When an O atom (neighbours Zn at 1.94 Å (which has 3 O), In at 2.14 Å (6 O), In at 2.14 Å (6 O); 2.99 Å from the defect) at an O vacancy with one H 2.9 Å away (charge -1; as H on metal; the missing O was bonded to 3 In and 1 Zn; the metals nearest to the vacant site are In at 1.9 Å, In at 2.1 Å, Zn at 2.2 Å, In at 2.2 Å and In at 3.6 Å) in amorphous phase of In-Ga-Zn-O with 4:1:1 cation stoichiometry is calculated with LAK on r²SCAN geometries (remark: such values missed their lab check; a learned potential made the glass; it may ionize in a larger cell; metals trap two of the electrons, and in HSE06 such forms are almost never as stable as charge +1), the ¹⁷O quadrupolar coupling constant C_Q is 2.70 MHz and the EFG asymmetry parameter η is 0.72.

We ran HSE06 on r²SCAN geometries on an O atom (neighbours Zn at 1.87 Å (which has 4 O), Zn at 2.05 Å (4 O), In at 2.12 Å (6 O), In at 2.13 Å (6 O); 3.88 Å from the defect) at an O vacancy holding one H (charge +1; as H on metal; the missing O was bonded to 5 Zn; nearest metals Zn at 1.9 Å, Zn at 2.0 Å, Zn at 2.1 Å, Zn at 2.4 Å and Zn at 2.5 Å) in amorphous oxide of In and Zn in the atomic ratio 1:2 (remark: such values missed their lab check; a learned potential made the glass) and found that its ¹⁷O quadrupolar coupling constant C_Q is -1.34 MHz and its EFG asymmetry parameter η is 0.70.

We ran r2SCAN meta-GGA on an O atom (bonded to 2 In and 1 Ga; 3.48 Å from the defect) at interstitial H (charge +1; as a hydroxyl; nearest metals In at 2.6 Å, In at 2.8 Å, In at 2.8 Å, Ga at 3.3 Å and In at 3.6 Å) in amorphous In-Ga oxide (In:Ga = 2:1) (remark: such values missed their lab check; a learned potential made the glass) and found that its ¹⁷O quadrupolar coupling constant C_Q is 4.99 MHz and its EFG asymmetry parameter η is 0.36.

When an O atom (bonded to 3 Ga at 1.80 to 2.22 Å) in amorphous In-Ga oxide (In:Ga = 1:2) (defect-free, quenched sample 3) is calculated with LAK on r²SCAN geometries (remark: such values missed their lab check; a learned potential made the glass), the ¹⁷O quadrupolar coupling constant C_Q is 4.77 MHz.

We ran r2SCAN meta-GGA on an O atom (bonded to 2 In and 1 Ga; 2.65 Å from the defect) at an O vacancy holding one H (charge +1; as H on metal; the missing O was bonded to 2 In and 2 Ga; nearest metals Ga at 1.6 Å, In at 2.2 Å, In at 2.3 Å, Ga at 2.6 Å and Ga at 3.6 Å) in amorphous oxide of In and Ga in the atomic ratio 1:1 (remark: such values missed their lab check; a learned potential made the glass) and found that its ¹⁷O quadrupolar coupling constant C_Q is 3.85 MHz and its EFG asymmetry parameter η is 0.69.

We ran r2SCAN meta-GGA on an O atom (bonded to 3 Ga; 2.64 Å from the defect) at an O vacancy holding one H (charge -1; as H on metal; the missing O was bonded to 3 Ga; nearest metals Ga at 1.6 Å, Ga at 1.7 Å, Ga at 2.2 Å, Ga at 3.2 Å and Ga at 3.3 Å) in amorphous oxide of Ga and Zn in the atomic ratio 5:1 (remark: such values missed their lab check; a learned potential made the glass; metals trap two of the electrons) and found that its ¹⁷O quadrupolar coupling constant C_Q is 5.46 MHz and its EFG asymmetry parameter η is 0.42.

We ran r2SCAN meta-GGA on an O atom (neighbours Ga at 1.84 Å (which has 4 O), Zn at 1.88 Å (4 O), In at 2.23 Å (4 O); 3.18 Å from the defect) at an O vacancy holding one H (charge -1; as H on metal; the missing O was bonded to 2 In and 1 Ga; nearest metals In at 2.0 Å, In at 2.1 Å, Ga at 2.1 Å, Zn at 2.7 Å and Zn at 3.2 Å) in amorphous In-Ga-Zn oxide (In:Ga:Zn = 2:1:1) (remark: such values missed their lab check; a learned potential made the glass; it may ionize in a larger cell; metals trap two of the electrons, and in HSE06 such forms are almost never as stable as charge +1) and found that its ¹⁷O quadrupolar coupling constant C_Q is 4.37 MHz and its EFG asymmetry parameter η is 0.81.

We ran r²SCAN with semicore states on an O atom (bonded to 1 In and 3 Zn at 1.92 to 2.21 Å) in amorphous phase of In-Ga-Zn-O with 1:3:6 cation stoichiometry (pristine structure from quench run 5) (remark: such values missed their lab check; a learned potential made the glass) and found that its ¹⁷O quadrupolar coupling constant C_Q is 1.86 MHz.